Simulation summary

* hexagonal CuLa3Se7Si (space group P6_3): r2SCAN+rVV10 electron mass (in the ab plane) 0.96 m_e, electron mass (along c) 0.70 m_e
* orthorhombic As3Ca6O (space group Cmc2_1): r2SCAN+rVV10 net moment 0.07 μB/atom
* orthorhombic F5GaMg (space group Immm): DFT-r2SCAN mean Bader basin volume (Mg) 5.2 Å³, mean Bader basin volume (Ga) 6.2 Å³, mean Bader basin volume (F) 14.9 Å³
* monoclinic CuO6PtSr3 (space group C2/c): DFT-r2SCAN distance to the next valence band of its spin 0.00 eV
* trigonal Cl6CsNaPu (space group P-31c): r2SCAN+rVV10 sizes of spin moments (with spin-orbit coupling, Pu) 3.66 μB, net spin moment (with spin-orbit coupling) 3.84 μB per formula unit
* tetragonal Pd9Sc2Y (space group P4/mmm): DFT-r2SCAN plasma frequency 4.33 eV, rms Fermi velocity 4.56 ×10⁵ m/s, resistivity times mean free path 14.4 ×10⁻¹⁶ Ω m², lowest plasma frequency 3.98 eV, highest plasma frequency 4.49 eV, resistivity times mean free path along best axis 13.9 ×10⁻¹⁶ Ω m²
* triclinic C9H10NO9Tb (space group P-1): r2SCAN+rVV10 electron mass (at 14° from [101]) 12 m_e, electron mass (at 5° from the normal to the ac plane) 27 m_e, electron mass (at 16° from a) 49 m_e
* tetragonal Co2HfIn (space group P4/mmm): DFT-r2SCAN colour CIELAB (L*) 76, colour CIELAB (a*) 0.00, colour CIELAB (b*) -1, colour CIELAB (C*) 1
* tetragonal MgNSc2Y (space group P4/mmm): DFT-r2SCAN volume 20.0 Å³/atom
* MnCu4Au (space group Cmmm): DFT-r2SCAN nearest neighbours (Cu–Cu) 2.50 Å, nearest neighbours (Mn–Au) 2.68 Å
* cubic AgCoY4 (space group F-43m): DFT-r2SCAN plasma frequency 1.05 eV, rms Fermi velocity 1.09 ×10⁵ m/s, resistivity times mean free path 55.4 ×10⁻¹⁶ Ω m²
* tetragonal Al2CoFe2PtTi2 (space group P-4m2): DFT-r2SCAN states at the Fermi level per eV per atom of its element (Ti 3d) 0.24, states at the Fermi level per eV per atom of its element (Fe 3d) 0.59, states at the Fermi level per eV per atom of its element (Co 3d) 0.26, states at the Fermi level per eV per atom of its element (Pt 5d) 0.20, states at the Fermi level per eV per atom of its element (Al 3p) 0.15